Relaxed structures from a DFT study of a neutral Te atom on Sb's site in clean AlSb(110)

They can include metastable forms and reference structures, such as a clean host or a free molecule. Learned potentials proposed many of the starting structures, and made any amorphous part.

A slab (Al54H12Sb53Te, net moment 1 μB), relaxed in r2SCAN+rVV10 with the first 24 atoms held:
120
Lattice="13.0637 0 0 0 12.3166 0 0 0 32.5" pbc="T T F"
H 2.177 3.626 6
H 6.532 3.626 6
H 10.886 3.626 6
H 2.177 9.784 6
H 6.532 9.784 6
H 10.886 9.784 6
H 0 0.912 6.114
H 4.355 0.912 6.114
H 8.709 0.912 6.114
H 0 7.071 6.114
H 4.355 7.071 6.114
H 8.709 7.071 6.114
Al 0 0 7.404
Al 4.355 0 7.404
Al 8.709 0 7.404
Sb 2.177 4.619 7.404
Sb 6.532 4.619 7.404
Sb 10.886 4.619 7.404
Al 0 6.158 7.404
Al 4.355 6.158 7.404
Al 8.709 6.158 7.404
Sb 2.177 10.777 7.404
Sb 6.532 10.777 7.404
Sb 10.886 10.777 7.404
Al 2.177 2.993 9.537
Al 6.532 2.994 9.537
Al 10.886 2.994 9.538
Al 2.177 9.153 9.537
Al 6.532 9.152 9.537
Al 10.886 9.152 9.537
Sb 0 1.456 9.616
Sb 4.355 1.457 9.615
Sb 8.709 1.457 9.614
Sb 0 7.616 9.612
Sb 4.354 7.616 9.614
Sb 8.71 7.615 9.615
Sb 2.177 4.529 11.73
Sb 6.532 4.53 11.73
Sb 10.887 4.528 11.734
Sb 2.177 10.688 11.732
Sb 6.533 10.686 11.731
Sb 10.886 10.687 11.731
Al 0 6.067 11.767
Al 4.354 6.068 11.77
Al 8.71 6.068 11.772
Al 0 12.226 11.774
Al 4.355 12.225 11.771
Al 8.709 12.226 11.771
Sb 0 1.453 13.941
Sb 4.355 1.455 13.936
Sb 8.709 1.455 13.935
Al 2.177 2.992 13.917
Al 6.532 2.994 13.918
Al 10.887 2.994 13.924
Sb 0 7.612 13.929
Sb 4.354 7.613 13.935
Sb 8.71 7.611 13.939
Al 2.176 9.152 13.92
Al 6.533 9.15 13.919
Al 10.887 9.152 13.919
Sb 2.175 4.527 16.104
Sb 6.533 4.528 16.106
Sb 10.888 4.525 16.115
Al 4.354 6.065 16.1
Al 8.712 6.067 16.108
Al 13.062 6.069 16.095
Sb 2.178 10.69 16.107
Sb 6.533 10.689 16.104
Sb 10.885 10.69 16.105
Al -0.001 12.229 16.112
Al 4.355 12.227 16.103
Al 8.71 12.229 16.103
Sb 4.356 1.453 18.274
Sb 8.711 1.453 18.274
Sb 13.062 1.452 18.288
Al 2.177 2.99 18.291
Al 6.534 2.992 18.292
Al 10.886 2.997 18.312
Sb 4.355 7.621 18.26
Sb 8.711 7.617 18.271
Sb 13.062 7.617 18.252
Al 2.172 9.155 18.294
Al 6.535 9.156 18.291
Al 10.889 9.157 18.293
Al 4.367 6.063 20.414
Al 8.713 6.069 20.435
Al 13.049 6.098 20.437
Al 4.358 12.216 20.435
Al 8.711 12.227 20.442
Sb 2.168 4.545 20.469
Sb 6.538 4.513 20.49
Sb 10.89 4.524 20.509
Sb 2.178 10.671 20.498
Sb 6.538 10.669 20.493
Sb 10.882 10.668 20.497
Al 13.059 12.22 20.456
Sb 4.36 1.463 22.614
Sb 8.738 1.48 22.61
Sb 13.037 1.461 22.649
Al 2.157 2.978 22.631
Sb 8.716 7.617 22.62
Sb 0.002 7.652 22.603
Sb 4.352 7.658 22.574
Al 6.545 3.011 22.721
Al 6.551 9.19 22.745
Al 10.903 3.086 22.792
Al 2.166 9.205 22.759
Al 10.883 9.192 22.754
Al 12.934 5.354 23.878
Al 4.497 5.607 24.181
Al 8.742 5.573 24.288
Al 4.356 11.728 24.273
Al 8.714 11.746 24.264
Al 13.061 11.699 24.275
Te 2.223 4.433 24.904
Sb 6.558 4.285 25.094
Sb 2.187 10.478 25.112
Sb 6.538 10.486 25.088
Sb 10.872 10.478 25.105
Sb 10.877 4.321 25.181

A slab (Al54H12Sb53Te, net moment 1 μB), relaxed in r2SCAN+rVV10 with the first 24 atoms held:
120
Lattice="13.0637 0 0 0 12.3166 0 0 0 32.5" pbc="T T F"
H 2.177 3.626 6
H 6.532 3.626 6
H 10.886 3.626 6
H 2.177 9.784 6
H 6.532 9.784 6
H 10.886 9.784 6
H 0 0.912 6.114
H 4.355 0.912 6.114
H 8.709 0.912 6.114
H 0 7.071 6.114
H 4.355 7.071 6.114
H 8.709 7.071 6.114
Al 0 0 7.404
Al 4.355 0 7.404
Al 8.709 0 7.404
Sb 2.177 4.619 7.404
Sb 6.532 4.619 7.404
Sb 10.886 4.619 7.404
Al 0 6.158 7.404
Al 4.355 6.158 7.404
Al 8.709 6.158 7.404
Sb 2.177 10.777 7.404
Sb 6.532 10.777 7.404
Sb 10.886 10.777 7.404
Al 2.177 2.993 9.537
Al 6.532 2.993 9.537
Al 10.886 2.993 9.537
Al 2.177 9.152 9.536
Al 6.532 9.152 9.536
Al 10.886 9.152 9.537
Sb 0 1.456 9.615
Sb 4.355 1.457 9.615
Sb 8.709 1.456 9.615
Sb 0 7.615 9.615
Sb 4.355 7.615 9.614
Sb 8.709 7.615 9.615
Sb 2.177 4.529 11.731
Sb 6.532 4.529 11.731
Sb 10.886 4.529 11.731
Sb 2.177 10.687 11.729
Sb 6.532 10.687 11.729
Sb 10.886 10.687 11.73
Al -0.001 6.068 11.772
Al 4.355 6.066 11.769
Al 8.71 6.068 11.772
Al 0 12.226 11.773
Al 4.355 12.226 11.773
Al 8.709 12.226 11.773
Sb 0 1.454 13.939
Sb 4.355 1.454 13.938
Sb 8.71 1.454 13.939
Al 2.177 2.993 13.919
Al 6.532 2.993 13.919
Al 10.886 2.994 13.92
Sb 4.355 7.612 13.933
Sb 8.711 7.611 13.938
Sb 13.062 7.611 13.938
Al 2.176 9.15 13.915
Al 6.533 9.15 13.915
Al 10.886 9.154 13.92
Sb 2.175 4.526 16.108
Sb 6.534 4.526 16.108
Sb 10.886 4.521 16.112
Al 4.355 6.062 16.096
Al 8.712 6.065 16.105
Al 13.061 6.065 16.105
Sb 2.177 10.69 16.098
Sb 6.533 10.69 16.098
Sb 10.886 10.692 16.105
Al 0 12.231 16.111
Al 4.355 12.229 16.109
Al 8.709 12.231 16.111
Sb 0.004 1.451 18.287
Sb 4.355 1.461 18.276
Sb 8.705 1.451 18.287
Al 2.177 3.002 18.305
Al 6.532 3.001 18.305
Al 10.886 2.991 18.307
Sb 4.355 7.623 18.254
Sb 8.713 7.613 18.27
Sb 13.06 7.613 18.27
Al 2.171 9.154 18.28
Al 6.538 9.153 18.28
Al 10.886 9.158 18.291
Al 4.355 6.027 20.371
Al 8.72 6.071 20.437
Al 13.053 6.071 20.437
Sb 2.166 4.52 20.508
Sb 6.543 4.52 20.508
Sb 10.886 4.504 20.505
Sb 2.191 10.682 20.47
Sb 6.518 10.682 20.47
Sb 10.886 10.67 20.49
Al 8.712 12.228 20.462
Al 13.061 12.228 20.462
Al 4.355 12.261 20.461
Sb 0.019 1.488 22.627
Sb 4.355 1.522 22.63
Sb 8.691 1.488 22.627
Sb -0.001 7.614 22.622
Te 4.355 7.579 22.588
Sb 8.71 7.614 22.622
Al 2.148 9.205 22.704
Al 6.561 9.205 22.704
Al 10.886 9.186 22.738
Al 10.886 3.019 22.764
Al 2.18 3.085 22.795
Al 6.529 3.085 22.795
Al 0.012 5.582 24.328
Al 8.697 5.582 24.328
Al -0.001 11.737 24.258
Al 8.71 11.737 24.258
Al 4.355 11.768 24.257
Al 4.354 5.939 24.842
Sb 10.886 4.332 25.095
Sb 2.189 4.376 25.11
Sb 6.52 4.377 25.11
Sb 2.196 10.458 25.052
Sb 6.514 10.458 25.051
Sb 10.887 10.486 25.084

A slab (Al54H12Sb53Te, net moment 1 μB), relaxed in r2SCAN+rVV10 with the first 24 atoms held:
120
Lattice="13.0637 0 0 0 12.3166 0 0 0 32.5" pbc="T T F"
H 2.177 3.626 6
H 6.532 3.626 6
H 10.886 3.626 6
H 2.177 9.784 6
H 6.532 9.784 6
H 10.886 9.784 6
H 0 0.912 6.114
H 4.355 0.912 6.114
H 8.709 0.912 6.114
H 0 7.071 6.114
H 4.355 7.071 6.114
H 8.709 7.071 6.114
Al 0 0 7.404
Al 4.355 0 7.404
Al 8.709 0 7.404
Sb 2.177 4.619 7.404
Sb 6.532 4.619 7.404
Sb 10.886 4.619 7.404
Al 0 6.158 7.404
Al 4.355 6.158 7.404
Al 8.709 6.158 7.404
Sb 2.177 10.777 7.404
Sb 6.532 10.777 7.404
Sb 10.886 10.777 7.404
Al 2.178 2.993 9.537
Al 6.531 2.993 9.537
Al 10.886 2.993 9.536
Al 2.176 9.151 9.537
Al 6.533 9.151 9.537
Al 10.886 9.154 9.538
Sb 0.001 1.457 9.614
Sb 4.355 1.456 9.615
Sb 8.709 1.457 9.614
Sb -0.001 7.615 9.614
Sb 4.355 7.615 9.617
Sb 8.71 7.615 9.614
Sb 2.176 4.528 11.733
Sb 6.533 4.528 11.733
Sb 10.886 4.523 11.732
Sb 2.177 10.689 11.729
Sb 6.532 10.689 11.729
Sb 10.886 10.692 11.731
Al 4.355 6.062 11.772
Al 8.712 6.065 11.768
Al 13.061 6.065 11.768
Al 0.001 12.23 11.774
Al 4.355 12.227 11.773
Al 8.708 12.23 11.774
Sb 0.005 1.453 13.943
Sb 4.355 1.453 13.939
Sb 8.705 1.453 13.943
Al 2.181 2.996 13.924
Al 6.529 2.996 13.924
Al 10.886 2.989 13.924
Sb 4.355 7.624 13.934
Sb 8.714 7.608 13.931
Sb 13.058 7.608 13.931
Al 2.165 9.15 13.913
Al 6.544 9.15 13.913
Al 10.886 9.156 13.919
Al 4.355 6.024 16.048
Sb 2.165 4.524 16.125
Sb 6.544 4.524 16.125
Sb 10.886 4.519 16.11
Al 8.719 6.07 16.101
Al 13.054 6.07 16.101
Sb 2.185 10.686 16.095
Sb 6.524 10.686 16.095
Sb 10.886 10.682 16.106
Al 4.355 12.238 16.116
Al 8.713 12.227 16.116
Al 13.06 12.227 16.116
Sb 4.355 1.449 18.284
Sb 8.711 1.446 18.278
Sb 13.062 1.446 18.278
Al 2.175 2.982 18.319
Al 6.534 2.982 18.319
Al 10.886 2.992 18.311
Te 4.355 7.609 18.273
Sb 8.717 7.593 18.276
Sb 13.056 7.593 18.276
Al 2.104 9.204 18.306
Al 6.605 9.204 18.306
Al 10.886 9.164 18.308
Al 8.712 12.211 20.449
Al 13.061 12.211 20.449
Sb 2.16 4.506 20.502
Sb 6.549 4.506 20.502
Sb 10.886 4.5 20.504
Al 8.72 6.062 20.466
Al 13.053 6.063 20.466
Sb 2.187 10.662 20.516
Sb 6.522 10.662 20.516
Sb 10.886 10.658 20.507
Al 4.355 12.228 20.463
Al 4.355 5.999 20.553
Sb 0.014 1.463 22.605
Sb 4.355 1.474 22.623
Sb 8.695 1.463 22.605
Sb 4.355 7.637 22.624
Sb 8.714 7.616 22.628
Sb 13.059 7.616 22.628
Al 2.184 3.045 22.789
Al 6.525 3.045 22.789
Al 10.886 3.005 22.757
Al 2.167 9.176 22.776
Al 6.542 9.176 22.776
Al 10.886 9.178 22.771
Al 4.354 5.462 24.148
Al 0.003 5.518 24.24
Al 8.706 5.518 24.24
Al -0.001 11.703 24.236
Al 4.355 11.694 24.231
Al 8.71 11.703 24.236
Sb 2.176 4.329 25.125
Sb 6.533 4.329 25.125
Sb 10.886 4.3 25.092
Sb 2.174 10.484 25.102
Sb 6.535 10.483 25.102
Sb 10.886 10.484 25.102

A slab (Al54H12Sb53Te, net moment 1 μB), relaxed in r2SCAN+rVV10 with the first 24 atoms held:
120
Lattice="13.0637 0 0 0 12.3166 0 0 0 32.5" pbc="T T F"
H 2.177 3.626 6
H 6.532 3.626 6
H 10.886 3.626 6
H 2.177 9.784 6
H 6.532 9.784 6
H 10.886 9.784 6
H 0 0.912 6.114
H 4.355 0.912 6.114
H 8.709 0.912 6.114
H 0 7.071 6.114
H 4.355 7.071 6.114
H 8.709 7.071 6.114
Al 0 0 7.404
Al 4.355 0 7.404
Al 8.709 0 7.404
Sb 2.177 4.619 7.404
Sb 6.532 4.619 7.404
Sb 10.886 4.619 7.404
Al 0 6.158 7.404
Al 4.355 6.158 7.404
Al 8.709 6.158 7.404
Sb 2.177 10.777 7.404
Sb 6.532 10.777 7.404
Sb 10.886 10.777 7.404
Al 2.177 2.994 9.539
Al 6.532 2.994 9.537
Al 10.886 2.994 9.537
Al 2.177 9.152 9.537
Al 6.532 9.152 9.537
Al 10.887 9.152 9.537
Sb 0 1.458 9.614
Sb 4.355 1.458 9.614
Sb 8.709 1.457 9.614
Sb 0 7.615 9.614
Sb 4.354 7.615 9.614
Sb 8.709 7.616 9.614
Sb 2.177 4.53 11.735
Sb 6.533 4.529 11.732
Sb 10.885 4.529 11.731
Sb 2.177 10.687 11.731
Sb 6.531 10.687 11.731
Sb 10.887 10.687 11.731
Al 4.356 6.067 11.771
Al 8.709 6.071 11.772
Al 13.062 6.067 11.771
Al 0 12.225 11.77
Al 4.354 12.225 11.77
Al 8.709 12.225 11.77
Sb 8.709 1.447 13.938
Sb 4.356 1.453 13.936
Sb 13.062 1.453 13.936
Al 2.177 2.986 13.918
Al 6.535 2.99 13.918
Al 10.883 2.99 13.918
Sb -0.001 7.614 13.933
Sb 4.355 7.614 13.933
Sb 8.709 7.617 13.936
Al 2.177 9.153 13.921
Al 6.531 9.157 13.923
Al 10.887 9.157 13.922
Sb 2.177 4.543 16.1
Sb 6.538 4.525 16.104
Sb 10.881 4.525 16.103
Al 4.368 6.067 16.097
Al 8.709 6.073 16.103
Al 13.051 6.067 16.097
Sb 2.177 10.687 16.109
Sb 6.527 10.686 16.114
Sb 10.891 10.686 16.113
Al 0.003 12.23 16.106
Al 4.351 12.23 16.107
Al 8.709 12.223 16.111
Al 2.177 2.953 18.233
Sb 8.709 1.447 18.278
Sb 4.367 1.453 18.286
Sb 13.051 1.453 18.286
Al 6.543 2.999 18.298
Al 10.876 2.999 18.296
Sb 0.008 7.611 18.26
Sb 4.347 7.611 18.26
Sb 8.709 7.609 18.27
Al 2.178 9.163 18.306
Al 6.535 9.153 18.307
Al 10.883 9.153 18.306
Al 8.709 6.075 20.448
Al 12.99 6.113 20.449
Al 13.062 12.208 20.449
Te 2.178 4.514 20.492
Sb 6.539 4.493 20.509
Sb 10.879 4.492 20.507
Al 4.429 6.115 20.452
Sb 2.178 10.667 20.503
Sb 6.535 10.666 20.499
Sb 10.884 10.665 20.499
Al 4.356 12.209 20.451
Al 8.709 12.222 20.453
Sb 4.374 1.467 22.607
Sb 8.708 1.465 22.619
Sb 13.046 1.466 22.604
Sb 0.011 7.624 22.629
Sb 4.345 7.624 22.63
Sb 8.709 7.62 22.618
Al 6.542 3.044 22.792
Al 10.876 3.037 22.787
Al 2.178 9.204 22.768
Al 6.535 9.187 22.755
Al 10.883 9.185 22.754
Al 2.178 2.96 22.854
Al 4.38 5.512 24.216
Al 8.706 5.534 24.237
Al 13.041 5.514 24.217
Al 0.002 11.69 24.227
Al 4.352 11.686 24.224
Al 8.71 11.688 24.227
Sb 6.542 4.323 25.131
Sb 10.877 4.324 25.125
Sb 2.177 4.351 25.096
Sb 2.176 10.486 25.11
Sb 6.53 10.477 25.096
Sb 10.89 10.475 25.095

A slab (Al54H12Sb53Te, net moment 1 μB), relaxed in r2SCAN+rVV10 with the first 24 atoms held:
120
Lattice="13.0637 0 0 0 12.3166 0 0 0 32.5" pbc="T T F"
H 2.177 3.626 6
H 6.532 3.626 6
H 10.886 3.626 6
H 2.177 9.784 6
H 6.532 9.784 6
H 10.886 9.784 6
H 0 0.912 6.114
H 4.355 0.912 6.114
H 8.709 0.912 6.114
H 0 7.071 6.114
H 4.355 7.071 6.114
H 8.709 7.071 6.114
Al 0 0 7.404
Al 4.355 0 7.404
Al 8.709 0 7.404
Sb 2.177 4.619 7.404
Sb 6.532 4.619 7.404
Sb 10.886 4.619 7.404
Al 0 6.158 7.404
Al 4.355 6.158 7.404
Al 8.709 6.158 7.404
Sb 2.177 10.777 7.404
Sb 6.532 10.777 7.404
Sb 10.886 10.777 7.404
Al 2.18 2.994 9.538
Al 6.529 2.994 9.538
Al 10.886 2.991 9.539
Al 2.164 9.152 9.535
Al 6.545 9.152 9.535
Al 10.886 9.157 9.539
Sb 0.003 1.453 9.618
Sb 4.355 1.455 9.615
Sb 8.706 1.453 9.618
Sb 4.355 7.631 9.613
Sb 8.714 7.613 9.613
Sb 13.058 7.613 9.613
Sb 2.163 4.522 11.746
Sb 6.546 4.522 11.746
Sb 10.886 4.517 11.735
Al 4.355 6.019 11.711
Sb 2.185 10.686 11.724
Sb 6.525 10.686 11.724
Sb 10.886 10.682 11.733
Al 8.721 6.069 11.77
Al 13.052 6.069 11.77
Al 4.355 12.237 11.783
Al 8.714 12.228 11.784
Al 13.059 12.228 11.784
Sb 4.355 1.447 13.946
Sb 8.711 1.445 13.945
Sb 13.062 1.445 13.945
Al 2.176 2.979 13.938
Al 6.533 2.979 13.938
Al 10.886 2.99 13.937
Te 4.355 7.605 13.937
Sb 8.719 7.587 13.946
Sb 13.054 7.587 13.946
Al 2.099 9.202 13.936
Al 6.61 9.202 13.936
Al 10.886 9.163 13.937
Sb 2.162 4.517 16.11
Sb 6.547 4.517 16.11
Sb 10.886 4.513 16.119
Al 8.72 6.065 16.142
Al 13.052 6.065 16.143
Sb 2.186 10.677 16.133
Sb 6.523 10.677 16.133
Sb 10.886 10.675 16.122
Al 4.355 12.23 16.128
Al 8.713 12.219 16.123
Al 13.06 12.219 16.123
Al 4.355 6.005 16.203
Sb 0.004 1.441 18.279
Sb 4.355 1.444 18.287
Sb 8.705 1.441 18.279
Al 2.179 2.984 18.329
Al 6.53 2.984 18.329
Al 10.886 2.979 18.323
Sb 4.354 7.619 18.285
Sb 8.716 7.6 18.294
Sb 13.057 7.6 18.294
Al 2.163 9.14 18.336
Al 6.546 9.14 18.336
Al 10.886 9.148 18.331
Sb 2.176 4.499 20.511
Sb 6.533 4.499 20.511
Sb 10.886 4.49 20.51
Al 4.355 6.04 20.462
Al 8.713 6.043 20.472
Al 13.06 6.043 20.471
Sb 2.177 10.66 20.513
Sb 6.532 10.66 20.513
Sb 10.886 10.663 20.512
Al 0.001 12.21 20.464
Al 4.355 12.207 20.468
Al 8.708 12.21 20.464
Sb 0.002 1.455 22.62
Sb 4.355 1.455 22.622
Sb 8.707 1.456 22.62
Sb 4.355 7.615 22.608
Sb 8.711 7.614 22.62
Sb 13.062 7.614 22.62
Al 2.179 3.016 22.779
Al 6.53 3.017 22.779
Al 10.887 3.011 22.777
Al 2.176 9.172 22.775
Al 6.533 9.172 22.774
Al 10.887 9.176 22.776
Al 0.001 5.515 24.228
Al 4.355 5.514 24.217
Al 8.709 5.515 24.228
Al 0 11.673 24.228
Al 4.354 11.67 24.227
Al 8.708 11.673 24.228
Sb 2.179 4.316 25.108
Sb 6.531 4.316 25.109
Sb 10.887 4.312 25.106
Sb 2.177 10.468 25.107
Sb 6.533 10.468 25.107
Sb 10.886 10.472 25.109
